Computed values

| crystal | system | method | remark | thermodynamic energy threshold E$_{thr}$ at 0 K [eV] |
|---|---|---|---|---|
| gas-phase dissociative electron attachment e⁻ + MoO2(NMe2) → MoO(NMe2) + O⁻ | - | ωB97M-V//ωB97X-D3(BJ) | not checked against measurements | 5.04 |
| gas-phase DEA reaction BeH$_{2}$ + e⁻ → BeH + H⁻ | - | CCSD(T)//ωB97X-D3(BJ) | not checked against measurements | 3.27 |
| the gas-phase dissociative electron attachment e⁻ + InH2(SiMe3) → InH2 + SiMe3⁻ | - | ωB97M-V//ωB97X-D3(BJ) | not checked against measurements | 1.81 |
| gas-phase reaction e + GeF$_{2}$Cl → GeFCl + F⁺ + 2e | - | B2GP-PLYP-D3(BJ)//ωB97X-D3(BJ) | not checked against measurements | 20.40 |
| the gas-phase dissociative ionization e⁻ + Si3Cl8 → SiCl3SiClSiCl3 + Cl⁺ + 2 e⁻ | parent molecule: octachlorotrisilane | ωB97M-V//ωB97X-D3(BJ) | not checked against measurements | 17.51 |
| the gas-phase ion-pair formation e⁻ + TiCl2(OH)2 → TiCl(OH)2⁺ + Cl⁻ + e⁻ | - | B2GP-PLYP-D3(BJ)//ωB97X-D3(BJ) | not checked against measurements | 8.45 |
| the gas-phase dissociative electron attachment e⁻ + Zn(OtBu)2 → Zn(OtBu) + OtBu⁻ | - | ωB97M-V//ωB97X-D3(BJ) | not checked against measurements | 1.93 |
| the gas-phase dissociative ionization e⁻ + AlMeCl2 → AlCl2⁺ + CH3 + 2 e⁻ | - | CCSD(T)//ωB97X-D3(BJ) | not checked against measurements | 11.40 |
| the gas-phase dissociative ionization e⁻ + ZnMe(NiPr2) → ZnMe⁺ + NiPr2 + 2 e⁻ | - | PBE0-D3(BJ)//ωB97X-D3(BJ) | not checked against measurements | 10.25 |
| gas-phase dissociative electron attachment e⁻ + HfCp(OMe)3 → Hf(OMe)3⁻ + Cp | - | B2GP-PLYP-D3(BJ)//ωB97X-D3(BJ) | not checked against measurements | 3.92 |
| polar dissociation of an isolated MoOS$_{2}$ molecule to MoOS⁺ and S⁻ by electron impact | - | PBE0-D3(BJ)//ωB97X-D3(BJ) | not checked against measurements | 10.43 |
| reaction GeH$_{4}$(g) + e⁻ → GeH$_{3}$⁻(g) + H(g) | - | ωB97M-V//ωB97X-D3(BJ) | not checked against measurements | 1.92 |
| gas-phase dissociative electron attachment e⁻ + ZnCl(dmae) → Zn(dmae) + Cl⁻ | dmae: 2-dimethylaminoethoxo | r2SCAN-D4//ωB97X-D3(BJ) | not checked against measurements | 1.09 |
| gas-phase dissociative ionization e⁻ + MoO2(OiPr) → MoO2⁺ + OiPr + 2 e⁻ | - | PBE0-D3(BJ)//ωB97X-D3(BJ) | not checked against measurements | 13.12 |
| the gas-phase ion-pair formation e⁻ + SiH3(SMe) → SiH2(SMe)⁺ + H⁻ + e⁻ | - | PBE0-D3(BJ)//ωB97X-D3(BJ) | not checked against measurements | 10.05 |
| the gas-phase dissociative ionization e⁻ + Sn(SH)3 → Sn(SH)2 + SH⁺ + 2 e⁻ | - | PBE0-D3(BJ)//ωB97X-D3(BJ) | not checked against measurements | 11.69 |
| the gas-phase ion-pair formation e⁻ + ReF5 → ReF4⁺ + F⁻ + e⁻ | - | CCSD(T)//ωB97X-D3(BJ) | not checked against measurements | 10.54 |
| gas-phase ion-pair formation e⁻ + IrMe(CO) → IrMe⁻ + CO⁺ + e⁻ | - | r2SCAN-D4//ωB97X-D3(BJ) | not checked against measurements | 15.35 |
| gas-phase ion-pair formation e⁻ + nBuNH2 → CH3CH2CH2CHNH2⁺ + H⁻ + e⁻ | parent molecule: butylamine | ωB97M-V//ωB97X-D3(BJ) | not checked against measurements | 8.54 |
| gas-phase electron-impact dissociative ionization e + BOCl → BO⁺ + Cl + 2e | - | PBE0-D3(BJ)//ωB97X-D3(BJ) | not checked against measurements | 18.39 |
| polar dissociation of an isolated SeH(SiH$_{3}$) molecule to Se(SiH$_{3}$)⁺ and H⁻ by electron impact | - | ωB97M-V//ωB97X-D3(BJ) | not checked against measurements | 11.54 |
| the gas-phase dissociative ionization e⁻ + MoH(CO) → Mo(CO) + H⁺ + 2 e⁻ | - | CCSD(T)//ωB97X-D3(BJ) | not checked against measurements | 16.46 |
| gas-phase dissociative ionization e⁻ + InMe(OH2) → In(OH2)⁺ + CH3 + 2 e⁻ | - | CCSD(T)//ωB97X-D3(BJ) | not checked against measurements | 7.33 |
| the gas-phase dissociative ionization e⁻ + InH3(py) → InH3⁺ (as loosely held pieces) + pyridine + 2 e⁻ | py: pyridine | r2SCAN-D4//ωB97X-D3(BJ) | not checked against measurements | 10.35 |